First-principles data

formula & case & functional & remark & electric quadrupole coupling constant C_Q of the O-17 nucleus [MHz] \\
\hline
a-InGaZnO4 at a low density of 5.53 g/cm³ & O atom (bonded to 1 In and 3 Zn at 2.00 to 2.14 Å), pristine, quenched model 1 & LAK on r2SCAN geometries & such values missed their lab check; a learned potential made the glass & 2.87 \\